Calculated properties

Calculations on a C(O)-Al(Hf) pair in ordered Hf0.5Zr0.5O2 (Pc) (polar orthorhombic phase, Hf and Zr in alternate (001) planes, charge 0, spin 1/2, on the O site with 2 Hf and 1 Zr at a mean 2.11 Å, about C1 symmetry, nucleus: O with 1 Hf at 2.03 Å and 2 Zr at 2.04 to 2.13 Å, 3.06 Å from the atom with the most spin) with HSE06 yield a principal ¹⁷O hyperfine value (smallest in size) of -8.18 MHz, a principal ¹⁷O hyperfine value (middle in size) of -8.21 MHz, a principal ¹⁷O hyperfine value (largest in size) of -14.0 MHz and a core-polarization part of the isotropic ¹⁷O hyperfine coupling of 1.28 MHz.

With r2SCAN on r2SCAN+rVV10 geometries, we obtain for a surface Ta atom (bonded to H and 10 Ta, and to Ge of the adsorbate; 0.1 Å above the adsorbate-free surface's top heavy atom; one of 2 alike) beside reacted GeH4 (split into GeH (on Ta) and 3 × H (on Ta)) on bare Ta(110) slab (coverage = 0.81/nm2) (remark: other products may be lower) a Bader charge of Ta (ground state) of 0.34 e, a Bader charge of Ta (with the core hole, counting its charge) of -0.41 e and a range of the initial-state Ta 4f7/2 shifts over the like atoms (highest less lowest) of 0.35 eV.

With RPBE on r2SCAN geometries, we obtain for one impact of a neutral 25 eV Ar atom on single-silanol α-cristobalite SiO2(101) (4.9 nm⁻²) dosed with 2.5 nm⁻² HCl (incident along the normal, on a line that passes 1.64 Å from O 0.3 Å below the top and 1.97 Å from H at the top, slab at 0 K, at the moment of the greatest force on the projectile) (remark: not checked against measurements; one trajectory, not a mean) a potential energy (relative to the slab at rest and the projectile far away) of 14.22 eV.

With PBEsol ΔSCF on r2SCAN+rVV10 geometries, we obtain for a C atom (bonded to 2 H, C and S) of intact adsorbed EtSH on hydroxylated monoclinic (-111) HfO2 with surface densities of 2.3 × 10¹⁴ cm⁻² terminal OH, 2.3 × 10¹⁴ cm⁻² bridging OH and 2.3 × 10¹⁴ cm⁻² H2O (coverage = 0.76/nm2) (remark: its lab check passed, but had no case like this) a core-level C 1s binding energy (from the vacuum level of the adsorbate-free surface, calibrated to one measured line) of 290.54 eV.

Calculations on non-polar orthorhombic (Pbcn) Hf0.5Zr0.5O2 with Se on 6.25% of the anion sites (stress-free, one quasi-random Hf16Zr16O60Se4 cell) with HSE06 on r2SCAN+rVV10 geometries (remark: not checked against measurements) yield an energy relative to the polar Pca21 phase of -57.5 meV per formula unit.

With HSE06, we obtain for a H(i)-Mg(Al) pair in theta-Al2O3 (charge +1, spin 1/2, on the Al site with 6 O at a mean 1.93 Å, about C1 symmetry, nucleus: O with 2 Al at 1.83 to 1.98 Å and 1 Mg at 2.11 Å, with the most spin) (remark: HSE06, which gave the structure, may spread the hole too far) a principal ¹⁷O hyperfine value (smallest in size) of 70.2 MHz, a principal ¹⁷O hyperfine value (middle in size) of 70.9 MHz, a principal ¹⁷O hyperfine value (largest in size) of -294 MHz and a core-polarization part of the isotropic ¹⁷O hyperfine coupling of 102 MHz.

With r²SCAN, we obtain for substitutional Bi on the Al site in rhombohedral LaAlO3 (charge state 0) a Bader charge of O (mean over 6 atoms 2.2 Å from the defect's centre) of -1.45 e, a Bader charge of La (one atom 3.3 Å from the defect's centre) of 2.10 e, a Bader charge of La (mean over 6 atoms 3.4 Å from the defect's centre) of 2.14 e, a Bader charge of La (one atom 3.5 Å from the defect's centre) of 2.15 e, a Bader charge of Al (mean over 3 atoms 3.8 Å from the defect's centre) of 2.51 e and a Bader charge of O (mean over 2 atoms 4.6 Å from the defect's centre) of -1.53 e.

Calculations on a free-standing (-111) film of 6 cation layers cut from monoclinic (P21/c) ZrO2 (bare, doped with 1 Ba for Zr and 1 O vacancy per 44 Å² cell, dopants in the outermost cation layer) with one-shot HSE06 on r2SCAN+rVV10 orbitals and geometries (remark: the same calculation in r2SCAN+rVV10 missed its lab check) yield a segregation energy from the film's middle (negative if favorable) of -2.975 eV per Ba.

With RPBE on r2SCAN geometries, we obtain for interstitial Au in amorphous Ta39Al14N47 (inserted into the largest voids, then relaxed, average over sites) (remark: the same calculation in r2SCAN missed its lab check; a learned potential made the glass; single hops understate the barrier to diffusion) a barrier of the easiest single hop of 1.29 eV and a solution energy at the easiest hop's saddle (against bulk Au) of 3.19 eV.

With RPBE, we obtain for Re3/Ir(111) (adsorbed without reacting with the surface) (remark: the same calculation in r2SCAN+rVV10 missed its lab check) an energy of the heaped or upright form less the flat-lying form of 1.85 eV.

With r2SCAN-D4/SMD//B3LYP-D4, we obtain for H3PO4 attack on a SiF3-OSiH3 cluster representing SiO2 with Si–O bond rupture in aqueous medium (1 explicit waters beyond the reactants, c(etchant) = 1 mol/L, associative) (remark: this method missed its lab check) a Gibbs energy barrier at 25 °C (largest rise from the reactants or any minimum reached first) of 55.6 kJ/mol and a log10 of the Eyring rate per bond in s⁻¹ (25 °C, 1 mol/L of etchant) of 3.1.

With RPBE//rev-vdW-DF2, we obtain for the reaction SiH3N(CH3)2* → SiH2N(CH3)2* + H* on Si-terminated MnP-type RhSi(011) (axes b < a < c) precovered with 3.8 PF3 per nm² (lateral cell area: 1.58 nm²) (remark: the layer rearranges into a higher form than its reference, and a lower one may exist) an energy of the transition state relative to the gas-phase reactant of 1.02 eV and an energy of the transition state less that on the clean surface, both relative to the gas of 1.57 eV.

Calculations on Ar at a vacancy trap on the W sublattice of tungsten nitride (WN) (Pm-3m) (Ar adjacent to 3 W and 7 N, with off-site displacement of host N) with r²SCAN (remark: not checked against measurements; the lowest interstitial has a host atom off its site, which may take a high barrier to reach; in the undisturbed crystal it would dissolve less, bind to vacancies much more strongly and perhaps move faster; the small cell strains the interstitial, raising its energy) yield a binding energy of interstitial Ar to the vacancy (positive if they attract, without zero-point energy) of 5.79 eV and a binding energy of interstitial Ar to the vacancy (positive if they attract, with zero-point energy) of 5.79 eV.

Calculations on magnesium- and vanadium-codoped wurtzite AlN, with 8.33% and 4.17% of cation sites occupied, respectively (fully relaxed, one Al42Mg4V2N48 SQS, uniform switching through the layered hexagonal (P6_3/mmc) structure) with PBEsol (remark: not checked against measurements) yield a switching barrier of 147.8 meV per formula unit, an energy of the reversed state relative to the start, with the dopants left in place of 4.3 meV per formula unit and a spontaneous polarization (half the charge switched along c) of 130.4 μC/cm².

Calculations on interstitial Ga near the a-Al2O3/a-InGaZn4O7 interface (4.6 Å from interface 2 in a-Al2O3, bonded to 4 O for q = +3 and to 1 O for q = +1) with TASK (remark: one site in one model; one charge is only metastable; includes a wider rearrangement of the stack; the defect moves or rebonds away from this site; not converged with the cell's size; its depth differs with its charge; the same calculation in HSE06 missed its lab check) yield a transition level above valence band of amorphous InGaZn4O7 (+3/+2) of 4.24 eV and a transition level above valence band of amorphous InGaZn4O7 (+3/+1) of 3.18 eV.

Calculations on the gas-phase reaction Ti(NMe2)3(O2CH) → Ti(NMe2)3 + O2CH with a collision-limit estimate on CCSD(T)//PBE0-D3(BJ) (remark: not checked against measurements; a large T1 diagnostic; the program warned about an electronic state) yield a log10 of an upper bound on the high-pressure rate constant in s⁻¹ (200 °C) of -37.1, a log10 of an upper bound on the high-pressure rate constant in s⁻¹ (300 °C) of -27.3 and a log10 of an upper bound on the high-pressure rate constant in s⁻¹ (400 °C) of -20.4.

With HSE06 ΔSCF on r2SCAN geometries, we obtain for Ga on Zr's site next to Ga on Zr's site in monoclinic ZrO2 (P21/c) (charge -2, atom: Ga with 6 O at 1.94 to 2.32 Å, part of the defect) (remark: such values missed their lab check, which had only other elements) a core-level Ga 2p binding-energy shift (relative to Ga on Zr's site at charge -1) of -0.32 eV.

Calculations on a Ga atom (bonded to 4 O; 3.36 Å from the defect) at interstitial H (charge +1; as a hydroxyl; nearest metals Zn at 2.4 Å, Zn at 2.5 Å, Ga at 2.6 Å, Zn at 2.7 Å and Ga at 3.4 Å) in amorphous Ga-Zn oxide (Ga:Zn = 1:2) with HSE06 on r2SCAN geometries (remark: such values missed their lab check; a learned potential made the glass; includes a lasting rearrangement of the glass; the sign means little, as η is near 1) yield a quadrupole coupling C_Q of ⁷¹Ga of -20.4 MHz.

With PBE0-D3(BJ)//ωB97X-D3(BJ), we obtain for the gas-phase silylation MoO2(acac)2 + SiHCl3 → MoO2(SiCl3)(acac) + Hacac (Hacac: acetylacetone (enol), acac: acetylacetonate) (remark: not checked against measurements; a species has a lower, rearranged form) a reaction enthalpy at 298 K of 65.2 kJ/mol.

With r2SCAN+rVV10 on rev-vdW-DF2 geometries, we obtain for an ordered monolayer of the phosphonic acid C11H23O3P (R-PO(OH)2 → RPO3H* + ½ H2, R = undec-10-enyl) on bare Au(111) (remark: not checked against measurements; without the herringbone reconstruction; a small difference, which magnifies errors) a reaction energy per added molecule (on going from 3.43 to 3.92 per nm², negative if favourable) of -1.2 eV and a reaction energy per added molecule (on going from 3.92 to 4.58 per nm², negative if favourable) of -2.0 eV.

With HISS, we obtain for a V(Ge)-Si(Ge) pair in Ge (total magnetic moment 0 μB for q = 0 and 1 μB for q = -1, metastable configuration at q = -1) (remark: the spin is unsure; a lower electronic state was found; the pair isn't bound at some charges; such values missed their lab check) a relaxation energy (charge 0, from the geometry of charge -1) of 0.13 eV, a Huang Rhys factor (charge 0, from the geometry of charge -1) of 16, an effective phonon energy (charge 0, along the 0/-1 configuration coordinate) of 8 meV, a relaxation energy (charge -1, from the geometry of charge 0) of 0.17 eV, a Huang Rhys factor (charge -1, from the geometry of charge 0) of 17 and an effective phonon energy (charge -1, along the 0/-1 configuration coordinate) of 10 meV.

Calculations on an O atom (bonded to 2 In and 1 Ga; 3.37 Å from the defect) at an O vacancy with one H 2.6 Å away (charge -1; as H on metal; the missing O was bonded to 2 In and 1 Ga; the metals nearest to the vacant site are In at 1.4 Å, In at 1.9 Å, Ga at 2.2 Å, In at 3.4 Å and In at 3.4 Å) in amorphous In-Ga oxide (In:Ga = 2:1) with r²SCAN (remark: such values missed their lab check; a learned potential made the glass; metals trap two of the electrons, and in HSE06 such forms are almost never as stable as charge +1) yield a quadrupole coupling C_Q of ¹⁷O of 5.64 MHz and a field-gradient asymmetry η of 0.74.

Calculations on Cl(S) in 2H-WS2 (P63/mmc) (total magnetic moment 0 μB for q = +1 and 1 μB for q = 0) with HSE06 (remark: such energies were too low in their lab check) yield a vertical photoionization energy (electron release from charge 0) of 0.84 eV and a vertical emission energy if radiative (hole capture at charge 0) of 0.67 eV.

With r²SCAN, we obtain for Pd(Ti) in titanium tantalum nitride (TiTaN2) (I41/amd) (ordered alloy) (remark: not checked against measurements) a solution energy (against bulk Pd and bulk Ti) of 4.70 eV.